r2SCAN run on LaN3Ta (space group C2/m) finished: E(VB) − E(VB−1) = 1.09 eV
HSE06 run on BaCuO6Te2 (space group C2/c) finished: calculated min. direct gap = 3.91 eV, calculated band-gap energy (incl. SOC) = 3.90 eV
r2SCAN run on InSc2Zn (space group Fm-3m) finished: unscreened Drude plasma energy = 3.22 eV, lowest plasmon energy = 12.86 eV, opaque-surface solar absorptance α_sol = 47 %, visible light transmittance of a 10 nm film = 24 %, mean ε2 over 800–2500 nm (interband only, no Drude term) = 22
r2SCAN run on Hf4PdZr (space group P4/mmm) finished: lightness in the CIE L*a*b* color space = 79, color coordinate a* = 2, colour coordinate b* = 4, chroma C* = 5
r2SCAN run on Ba3Ca2Sr2 (space group C2/m) finished: modulus of the calcium nuclear quadrupole coupling e²Qq/h = 1.02 MHz, highest NQR transition frequency for Ca = 0.218 MHz
r2SCAN+rVV10 run on S3SeSn2 (space group R-3m) finished: elastic modulus c11 = 128 GPa, elastic modulus c12 = 31.8 GPa, elastic modulus c13 = 10.5 GPa, elastic modulus c33 = 27.5 GPa, elastic modulus c44 = 8.0 GPa, elastic modulus c14 = 3.3 GPa
r2SCAN run on CuF6K2Pd (space group I4/mmm) finished: energy above the ground-state hull = 7 meV per atom, cohesive energy Ec = 3.74 eV/atom, theoretical density = 4.21 g cm⁻³
r2SCAN+rVV10 shifted to the HSE06 gap run on As2MgRb2Yb (space group P-4m2) finished: calculated absorption onset relative to the band gap = 0.39 eV, direct absorption onset at α = 10 μm⁻¹ = 1.66 eV, α_direct at λ = 589 nm = 14 per μm, maximum theoretical PV efficiency for a 0.5-micrometer-thick absorber (direct absorption only) = 26.4 %
r2SCAN run on Ag2BBaS4 (space group I-42m) finished: partial DOS of Ag 4d states at EF per eV and Ag atom = 0.39, partial DOS of Ba 5d states at EF per eV and Ba atom = 0.076, partial DOS of B 2p states at EF per eV and B atom = 0.039, partial DOS of S 3p states at EF per eV and S atom = 0.66
r2SCAN run on Co8FeHf3 (space group R3m) finished: Fermi-level density of states g(EF) in the presence of SOC = 0.67 per eV per atom, cohesive energy with SOC = 5.20 eV/atom
r2SCAN run on AuPdS2 (space group R-3m) finished: average Bader volume of Pd = 14.7 Å3, average Bader volume of Au = 27.0 Å3, average Bader volume of S = 19.4 Å3
r2SCAN run on CrMo3 (space group Cmmm) finished: E_f = 0.08 eV/atom